Calculated properties

gaseous W(OMe)3, name: trimethoxotungsten / G0W0@ωB97X-D3(BJ)//ωB97X-D3(BJ) (remark: not checked against measurements) / binding energy of occupied level 1, counted from the highest, with levels of like energy grouped: 6.0 eV / binding energy of occupied level 2, counted from the highest, with levels of like energy grouped: 6.4 eV / binding energy of occupied level 3, counted from the highest, with levels of like energy grouped: 10.3 eV / binding energy of occupied level 4, counted from the highest, with levels of like energy grouped: 10.8 eV / binding energy of occupied level 5, counted from the highest, with levels of like energy grouped: 11.2 eV / binding energy of occupied level 6, counted from the highest, with levels of like energy grouped: 11.5 eV
gaseous HfO2, name: hafnium dioxide / G0W0@ωB97X-D3(BJ)//ωB97X-D3(BJ) (remark: not checked against measurements) / binding energy of occupied level 1, counted from the highest, with levels of like energy grouped: 9.1 eV / binding energy of occupied level 2, counted from the highest, with levels of like energy grouped: 10.1 eV / binding energy of occupied level 3, counted from the highest, with levels of like energy grouped: 10.2 eV / binding energy of occupied level 4, counted from the highest, with levels of like energy grouped: 10.7 eV / binding energy of occupied level 5, counted from the highest, with levels of like energy grouped: 10.8 eV / binding energy of occupied level 6, counted from the highest, with levels of like energy grouped: 11.3 eV
gaseous P(SiH3)2, name: bis(silyl)phosphorus / G0W0@ωB97X-D3(BJ)//ωB97X-D3(BJ) (remark: not checked against measurements) / binding energy of occupied level 1, counted from the highest, with levels of like energy grouped: 9.4 eV / binding energy of occupied level 2, counted from the highest, with levels of like energy grouped: 9.9 eV / binding energy of occupied level 3, counted from the highest, with levels of like energy grouped: 10.3 eV / binding energy of occupied level 4, counted from the highest, with levels of like energy grouped: 10.8 eV / binding energy of occupied level 5, counted from the highest, with levels of like energy grouped: 11.0 eV / binding energy of occupied level 6, counted from the highest, with levels of like energy grouped: 12.6 eV
gaseous n-C4F9, name: nonafluorobutyl radical / G0W0@ωB97X-D3(BJ)//ωB97X-D3(BJ) (remark: not checked against measurements) / binding energy of occupied level 1, counted from the highest, with levels of like energy grouped: 10.5 eV / binding energy of occupied level 2, counted from the highest, with levels of like energy grouped: 13.7 eV / binding energy of occupied level 3, counted from the highest, with levels of like energy grouped: 15.3 eV / binding energy of occupied level 4, counted from the highest, with levels of like energy grouped: 16.0 eV / binding energy of occupied level 5, counted from the highest, with levels of like energy grouped: 16.2 eV / binding energy of occupied level 6, counted from the highest, with levels of like energy grouped: 16.5 eV
gaseous Ni(EtCp)F, name: (ethylcyclopentadienyl)fluoronickel / G0W0@ωB97X-D3(BJ)//ωB97X-D3(BJ) (remark: not checked against measurements) / binding energy of occupied level 1, counted from the highest, with levels of like energy grouped: 8.5 eV / binding energy of occupied level 2, counted from the highest, with levels of like energy grouped: 8.8 eV / binding energy of occupied level 3, counted from the highest, with levels of like energy grouped: 9.5 eV / binding energy of occupied level 4, counted from the highest, with levels of like energy grouped: 9.8 eV / binding energy of occupied level 5, counted from the highest, with levels of like energy grouped: 10.1 eV / binding energy of occupied level 6, counted from the highest, with levels of like energy grouped: 10.2 eV
gaseous CHCl2Br, name: bromodichloromethane / G0W0@ωB97X-D3(BJ)//ωB97X-D3(BJ) / binding energy of occupied level 1, counted from the highest, with levels of like energy grouped: 11.1 eV / binding energy of occupied level 2, counted from the highest, with levels of like energy grouped: 11.9 eV / binding energy of occupied level 3, counted from the highest, with levels of like energy grouped: 12.6 eV / binding energy of occupied level 4, counted from the highest, with levels of like energy grouped: 15.6 eV / binding energy of occupied level 5, counted from the highest, with levels of like energy grouped: 16.0 eV / binding energy of occupied level 6, counted from the highest, with levels of like energy grouped: 17.0 eV
gaseous SiCl2(OSiMe3), name: dichloro(trimethylsiloxo)silicon / G0W0@ωB97X-D3(BJ)//ωB97X-D3(BJ) (remark: not checked against measurements) / binding energy of occupied level 1, counted from the highest, with levels of like energy grouped: 9.0 eV / binding energy of occupied level 2, counted from the highest, with levels of like energy grouped: 11.0 eV / binding energy of occupied level 3, counted from the highest, with levels of like energy grouped: 11.8 eV / binding energy of occupied level 4, counted from the highest, with levels of like energy grouped: 12.1 eV / binding energy of occupied level 5, counted from the highest, with levels of like energy grouped: 12.4 eV / binding energy of occupied level 6, counted from the highest, with levels of like energy grouped: 12.7 eV
gaseous SiClBr2, name: dibromochlorosilyl radical / G0W0@ωB97X-D3(BJ)//ωB97X-D3(BJ) (remark: not checked against measurements) / binding energy of occupied level 1, counted from the highest, with levels of like energy grouped: 9.1 eV / binding energy of occupied level 2, counted from the highest, with levels of like energy grouped: 11.1 eV / binding energy of occupied level 3, counted from the highest, with levels of like energy grouped: 11.3 eV / binding energy of occupied level 4, counted from the highest, with levels of like energy grouped: 11.6 eV / binding energy of occupied level 5, counted from the highest, with levels of like energy grouped: 11.9 eV / binding energy of occupied level 6, counted from the highest, with levels of like energy grouped: 12.2 eV
gaseous BH3(py), name: trihydrido(pyridine)boron / G0W0@ωB97X-D3(BJ)//ωB97X-D3(BJ) / binding energy of occupied level 1, counted from the highest, with levels of like energy grouped: 9.9 eV / binding energy of occupied level 2, counted from the highest, with levels of like energy grouped: 10.5 eV / binding energy of occupied level 3, counted from the highest, with levels of like energy grouped: 10.6 eV / binding energy of occupied level 4, counted from the highest, with levels of like energy grouped: 11.9 eV / binding energy of occupied level 5, counted from the highest, with levels of like energy grouped: 12.2 eV / binding energy of occupied level 6, counted from the highest, with levels of like energy grouped: 14.0 eV
gaseous GaCl2(PH3), name: dichloro(phosphine)gallium / G0W0@ωB97X-D3(BJ)//ωB97X-D3(BJ) (remark: not checked against measurements) / binding energy of occupied level 1, counted from the highest, with levels of like energy grouped: 8.1 eV / binding energy of occupied level 2, counted from the highest, with levels of like energy grouped: 10.9 eV / binding energy of occupied level 3, counted from the highest, with levels of like energy grouped: 11.2 eV / binding energy of occupied level 4, counted from the highest, with levels of like energy grouped: 11.4 eV / binding energy of occupied level 5, counted from the highest, with levels of like energy grouped: 11.7 eV / binding energy of occupied level 6, counted from the highest, with levels of like energy grouped: 12.0 eV
gaseous WO2(OiPr)2, name: diisopropoxodioxotungsten / G0W0@ωB97X-D3(BJ)//ωB97X-D3(BJ) (remark: not checked against measurements) / binding energy of occupied level 1, counted from the highest, with levels of like energy grouped: 10.7 eV / binding energy of occupied level 2, counted from the highest, with levels of like energy grouped: 11.1 eV / binding energy of occupied level 3, counted from the highest, with levels of like energy grouped: 11.5 eV / binding energy of occupied level 4, counted from the highest, with levels of like energy grouped: 11.8 eV / binding energy of occupied level 5, counted from the highest, with levels of like energy grouped: 12.6 eV / binding energy of occupied level 6, counted from the highest, with levels of like energy grouped: 13.1 eV
gaseous IrCp(CO)(py), name: carbonyl(cyclopentadienyl)(pyridine)iridium / G0W0@ωB97X-D3(BJ)//ωB97X-D3(BJ) (remark: not checked against measurements) / binding energy of occupied level 1, counted from the highest, with levels of like energy grouped: 5.9 eV / binding energy of occupied level 2, counted from the highest, with levels of like energy grouped: 6.9 eV / binding energy of occupied level 3, counted from the highest, with levels of like energy grouped: 7.8 eV / binding energy of occupied level 4, counted from the highest, with levels of like energy grouped: 8.4 eV / binding energy of occupied level 5, counted from the highest, with levels of like energy grouped: 9.2 eV / binding energy of occupied level 6, counted from the highest, with levels of like energy grouped: 9.7 eV
gaseous Cu(acac), name: (acetylacetonato)copper / G0W0@ωB97X-D3(BJ)//ωB97X-D3(BJ) (remark: not checked against measurements) / binding energy of occupied level 1, counted from the highest, with levels of like energy grouped: 8.1 eV / binding energy of occupied level 2, counted from the highest, with levels of like energy grouped: 8.5 eV / binding energy of occupied level 3, counted from the highest, with levels of like energy grouped: 9.2 eV / binding energy of occupied level 4, counted from the highest, with levels of like energy grouped: 9.4 eV / binding energy of occupied level 5, counted from the highest, with levels of like energy grouped: 9.7 eV / binding energy of occupied level 6, counted from the highest, with levels of like energy grouped: 10.9 eV
gaseous SeH(SiH3), name: hydrido(silyl)selenium / G0W0@ωB97X-D3(BJ)//ωB97X-D3(BJ) / binding energy of occupied level 1, counted from the highest, with levels of like energy grouped: 9.4 eV / binding energy of occupied level 2, counted from the highest, with levels of like energy grouped: 11.4 eV / binding energy of occupied level 3, counted from the highest, with levels of like energy grouped: 12.7 eV / binding energy of occupied level 4, counted from the highest, with levels of like energy grouped: 13.1 eV / binding energy of occupied level 5, counted from the highest, with levels of like energy grouped: 14.0 eV / binding energy of occupied level 6, counted from the highest, with levels of like energy grouped: 18.1 eV
gaseous Mg(iPr)Cl, name: chloro(isopropyl)magnesium / G0W0@ωB97X-D3(BJ)//ωB97X-D3(BJ) / binding energy of occupied level 1, counted from the highest, with levels of like energy grouped: 8.9 eV
gaseous TiCl4(PMe3), name: tetrachloro(trimethylphosphine)titanium / G0W0@ωB97X-D3(BJ)//ωB97X-D3(BJ) (remark: not checked against measurements) / binding energy of occupied level 1, counted from the highest, with levels of like energy grouped: 9.4 eV / binding energy of occupied level 2, counted from the highest, with levels of like energy grouped: 10.7 eV / binding energy of occupied level 3, counted from the highest, with levels of like energy grouped: 11.3 eV / binding energy of occupied level 4, counted from the highest, with levels of like energy grouped: 12.2 eV / binding energy of occupied level 5, counted from the highest, with levels of like energy grouped: 12.4 eV / binding energy of occupied level 6, counted from the highest, with levels of like energy grouped: 12.8 eV